r2SCAN predicts that a neutral vacancy on the N sublattice (VN) in Sr2N2Cl [#15] (30-atom supercell, referenced to the pure elements) has an energy of formation of 0.52 eV. r2SCAN+D3(BJ)-ATM gives neutral interstitial Cd (Cd_i) in Cd5ZnS3Se3 [#6] (24-atom supercell, referenced to the pure elements) an energy of formation of 2.75 eV. PBEsol predicts that a neutral vacancy on the Sr sublattice (VSr) (next to 4 Au and 8 Zn) in Sr2AuZn3 [#69] (36-atom supercell, referenced to the pure elements) has an energy of formation of 2.91 eV. HSE06 predicts that a neutral vacancy on the La sublattice (VLa) in LaNiSiN [#129] (32-atom supercell, referenced to the pure elements) (remark: doubtful: it includes the strain energy of another functional's geometry) has an energy of formation of 4.85 eV. HSE06 predicts that neutral interstitial Zn (Zn_i) in CdZn2Se3 [#119] (30-atom supercell, referenced to the pure elements) (remark: doubtful: it includes the strain energy of another functional's geometry) has an energy of formation of 2.72 eV. HSE06 gives neutral Pt on the Bi site (PtBi) in Pt5InBi [#123] (28-atom supercell, referenced to the pure elements) (remark: doubtful: it includes the strain energy of another functional's geometry) an energy of formation of 1.85 eV. PBEsol predicts that a neutral vacancy on the Co sublattice (VCo) in SrCo6S8 [#148] (30-atom supercell, referenced to the pure elements) has an energy of formation of 1.41 eV. PBEsol gives a neutral O vacancy in La6Al2O [Fm-3m] (36-atom cell, from the pure elements) an energy of formation of 4.89 eV. r2SCAN predicts that neutral Al on the P site (AlP) (next to 1 Al and 3 In) in In2Al3P4Sb [#8] (30-atom supercell, referenced to the pure elements) has an energy of formation of 3.35 eV. PBEsol predicts that neutral interstitial Hf (Hf_i) in La2HfO5 [#15] (48-atom supercell, referenced to the pure elements) has an energy of formation of 3.74 eV. LDA predicts that neutral vanadium on the Al site (14-fold site) in V2Al3 [#12] (supercell of 30 atoms, under vanadium-rich conditions) (remark: doubtful: it includes the strain energy of another functional's geometry) has an energy of formation of 0.41 eV. vdW-DF-cx predicts that neutral interstitial Mn (Mn_i) in MnAu5Cu [#123] (28-atom supercell, referenced to the pure elements) (remark: doubtful: it includes the strain energy of another functional's geometry) has an energy of formation of -0.39 eV. PBEsol gives a neutral vacancy on the P sublattice (VP) (site 6 of 7) in InGa2Al4P7 [#44] (28-atom supercell, referenced to the pure elements) an energy of formation of 2.92 eV. rVV10 gives a neutral vacancy on the Sn sublattice (VSn) (next to 6 Ag, 2 In and 4 Sn) in Au2Ag7InSn2 [#38] (36-atom supercell, referenced to the pure elements) (remark: doubtful: it includes the strain energy of another functional's geometry) an energy of formation of -1.16 eV. PBEsol gives neutral Pt on the Mo site (PtMo) (site 5 of 5) in WMo8Pt3 [#10] (24-atom supercell, referenced to the pure elements) an energy of formation of -0.77 eV. r2SCAN+rVV10 predicts that neutral interstitial H (H_i) in ordered Hf0.6Zr0.4C [#139] (50-atom supercell, referenced to the pure elements) (remark: doubtful: it includes the strain energy of another functional's geometry) has an energy of formation of 0.68 eV. HSE06 gives a neutral vacancy on the Fr sublattice (VFr) (6-fold site) in Fr3LuF6 [#87] (30-atom supercell, referenced to the pure elements) (remark: doubtful: it includes the strain energy of another functional's geometry) an energy of formation of 7.09 eV. GAM gives neutral interstitial H (H_i) in Y2Sc4Ge3O2 [#139] (33-atom supercell, referenced to the pure elements) (remark: doubtful: it includes the strain energy of another functional's geometry) an energy of formation of -0.19 eV. r2SCAN predicts that a neutral Cl vacancy (next to 6 Cs) in Cs3MnCl5 [I4/mcm] (36-atom cell, from the pure elements) has an energy of formation of 4.59 eV. BLYP predicts that a neutral Zn interstitial in Zn4SSe3 [P-43m] (32-atom cell, from the pure elements) (remark: doubtful: it includes the strain energy of another functional's geometry) has an energy of formation of 3.65 eV. HSE06 predicts that a neutral B vacancy (site 2 of 2) in Cd5B3O9F [Cm] (36-atom cell, from the pure elements) (remark: doubtful: it includes the strain energy of another functional's geometry) has an energy of formation of 8.52 eV. HSE06 gives neutral Ge on the Cu site (GeCu) in SrCuGe [#194] (24-atom supercell, referenced to the pure elements) (remark: doubtful: it includes the strain energy of another functional's geometry) an energy of formation of -1.13 eV. PBEsol gives a neutral vacancy on the Sc sublattice (VSc) (next to 6 Al, 2 Ir and 6 Sc) in Sc4IrAl3 [#47] (32-atom supercell, referenced to the pure elements) an energy of formation of 1.86 eV. PBEsol predicts that a neutral vacancy on the Nb sublattice (v_Nb) in Ta2NbVN4 [#25] (32-atom supercell, referenced to the pure elements) has an energy of formation of 4.35 eV.